According to r2SCAN+rVV10 on rescaled r2SCAN geometries, the Fᵢ defect in tungsten monocarbide (WC) [No. 187] (most stable site, F next to 3 W and 6 C, F taken from F2 gas) (remark: not checked against measurements) has a solution energy (without zero-point energy) of 2.21 eV and a solution energy (with zero-point energy from r2SCAN) of 2.30 eV. At the PBEsol on r2SCAN geometries level, a Bi substitutional on Al in TiAl3 [I4/mmm] (lowest-energy inequivalent site) (remark: not checked against measurements) shows a solution energy (against bulk Bi and bulk Al) of 1.11 eV. According to PBEsol on r2SCAN geometries, the Ca_Si defect in ruthenium monosilicide (RuSi) [No. 221] (remark: not checked against measurements; may not be converged with the cell's size) has a solution energy (against bulk Ca and bulk Si) of 1.47 eV. At the PBEsol on r2SCAN geometries level, the Ga_Os defect in OsAl [No. 221] (remark: not checked against measurements) shows a solution energy (against bulk Ga and bulk Os) of 0.36 eV. According to r2SCAN+rVV10 on rescaled r2SCAN geometries, Cl at a vacancy trap on the Al sublattice of niobium trialuminide (NbAl₃) [No. 139] (the lowest of the inequivalent Al sites, Cl next to 4 Nb and 8 Al, including the vacancy's formation, Cl taken from Cl2 gas, removed Al referred to the pure element) (remark: not checked against measurements) has a solution energy (without zero-point energy) of 2.89 eV and a solution energy (with zero-point energy from r2SCAN) of 2.90 eV. According to RPBE on r2SCAN geometries, the Ruᵢ defect in nickel disilicide (NiSi₂) [No. 225] (remark: not checked against measurements; it pushes an atom of Ni off its site) has a solution energy (against bulk Ru) of 0.23 eV. At the PBEsol on rescaled r2SCAN geometries level, B at a vacancy trap on the Al sublattice of Mo₃Al [No. 223] (B next to 12 Mo, including the vacancy's formation, B taken from B2H6 with release of H2, removed Al referred to the pure element) (remark: not checked against measurements) shows a solution energy (without zero-point energy) of 1.74 eV and a solution energy (with zero-point energy from r2SCAN) of 1.34 eV. According to r2SCAN+rVV10 on rescaled r2SCAN geometries, the Pᵢ defect in titanium disilicide (TiSi₂) [No. 70] (most stable site, P taken from P2 gas) (remark: not checked against measurements; the lowest interstitial has a host atom off its site, which may take a high barrier to reach; in the undisturbed crystal it would dissolve less, bind to vacancies more strongly and perhaps move faster) has a solution energy (without zero-point energy) of 0.90 eV and a solution energy (with zero-point energy from r2SCAN) of 0.92 eV. According to optB86b-vdW on r2SCAN geometries, the Rhᵢ defect in tantalum(IV) carbide (TaC) [No. 225] (remark: not checked against measurements) has a solution energy (against bulk Rh) of 8.23 eV. At the DFT-r2SCAN level, O at a vacancy trap on the Nb sublattice of niobium disilicide (NbSi₂) [No. 180] (O next to 3 Si, including the vacancy's formation, O taken from O2 gas, removed Nb referred to the pure element) (remark: not checked against measurements) shows a solution energy (without zero-point energy) of 1.99 eV and a solution energy (with zero-point energy) of 2.02 eV. At the DFT-r2SCAN level, an extra Mo atom in amorphous Ru46W28N26 (relaxed from the largest voids, mean over sites) (remark: not checked against measurements; a learned potential made the glass; an estimate, as the glass settled further at some sites) shows a solution energy (against bulk Mo) of 0.32 eV. At the PBEsol on r2SCAN geometries level, an extra Bi atom in amorphous La2O3 (charge +1, Fermi level at mid-gap, mean over cells' lowest sites) (remark: not checked against measurements; a learned potential made the glass; the glass settled further in some cells; this method may prefer other sites) shows a solution energy (against bulk Bi) of -0.16 eV and a solution energy (against a free Bi atom) of -3.06 eV. At the HSE06 on r2SCAN geometries level, Co interstitial in a-Na₂Si₂O₅ (charge +1, Fermi level at mid-gap, mean over cells' lowest sites) (remark: not checked against measurements; a learned potential made the glass) shows a solution energy (against a free Co atom) of -2.79 eV. According to RPBE on rescaled r2SCAN geometries, the Bᵢ defect in molybdenum hemicarbide (Mo₂C) [No. 60] (most stable site, B next to 6 Mo and 2 C, B taken from B2H6 with release of H2) (remark: not checked against measurements) has a solution energy (without zero-point energy) of 0.81 eV and a solution energy (with zero-point energy from r2SCAN) of 0.51 eV. According to optB86b-vdW on r2SCAN geometries, the Pd_Ru defect in RuTi [No. 221] (remark: not checked against measurements) has a solution energy (against bulk Pd and bulk Ru) of 0.76 eV. At the optB86b-vdW on r2SCAN geometries level, La on Si's site in ZrSi2 [Cmcm] (the lowest of the inequivalent sites) (remark: not checked against measurements) shows a solution energy (against bulk La and bulk Si) of 3.35 eV.